| compound | symmetry | functional | remark | magnetic moment [μB/atom] |
|---|---|---|---|---|
| MgAg4Bi2 | P42/mnm | r²SCAN+rVV10 | - | 0.00 |
| Bi2O2(SO3) | Pnma | r²SCAN+rVV10 | - | 0.00 |
| Ti3Nb2Sb | C222 | DFT (r2SCAN) | the magnetic order is undecided | 0.00 |
| ScNi2Al2Si | P-62m | DFT (r2SCAN) | - | 0.00 |
| K2ZnSb2Te5 | Pnma | HSEsol | - | 0.00 |
| SiTeO5 | P-3c1 | r²SCAN+rVV10 | - | 0.00 |
| GdSc3O6 | Pnma | DFT (r2SCAN) | the magnetic order is undecided | 0.00 |
| W3RhP2 | R-3m | r²SCAN+rVV10 | - | 0.00 |
| CuAlSn2 | I4/mmm | DFT (r2SCAN) | - | 0.00 |
| ZrCo5Rh4 | P4/m | DFT (r2SCAN) | - | 1.21 |
| BiVSiO6 | P1 | r²SCAN+rVV10 | - | 0.00 |
| MnCuZnP2 | Pm | r²SCAN+rVV10 | - | 0.00 |
| Ti2Si2O7 | P21/c | r²SCAN+U | - | 0.00 |
| Ta2VN5 | Cmcm | DFT (r2SCAN) | - | 0.00 |
| CaLaMnTaO6 | P21 | r²SCAN+U | - | 0.00 |
| CrRuO4 | P2/c | r²SCAN+U | - | 0.00 |